First-principles data

We ran mBJ on YScCu2O4 (space group P-3m1) (-2.4% biaxial strain in the (0001) plane) and found that its electron effective mass is 1.19 electron masses.

When V2RhPt (space group Cmmm) is calculated with RPA@r2SCAN, the formation energy is -0.53 eV per atom.

When gallium monoselenide (GaSe) (space group I4/mmm) is calculated with DFT-HSE06 (remark: doubtful: it includes the strain energy of another functional's geometry), the formation energy is -0.43 eV per atom. Experiment gives GaSe (phase not stated) a formation enthalpy of -0.82391 eV/atom (298 K).

We ran DFT-HSE06 on Ag2CdSiS2Se2 (space group C2) (uniaxial ε_[010] = +1.6%, ε_⊥ = 0) and found that its computed band gap is 1.68 eV.

When Hf3O (space group P-31c) is calculated with DFT-r2SCAN, the volume is 17.0 Å³ per atom.

We ran MACE-MPA-0 (machine-learned potential) on Y6In3O2 (space group I4/mmm) ((001)-plane biaxial strain: +0.8%) and found that its volume is 25.1 Å³ per atom.

When MgNdNi2P2 (space group P-3m1) is calculated with DFT-HSE06, the volume is 15.3 Å³ per atom.

When CrAu4 (space group I4/m) (up-up-down spin configuration) is calculated with OFR2, the computed band gap is 0.00 eV.